Computed values

tetragonal barium indium oxide Ba3In2O6 in #139, +1.5% uniaxial deformation along [100], cell otherwise fixed by LAK => calculated smallest direct gap 2.029 eV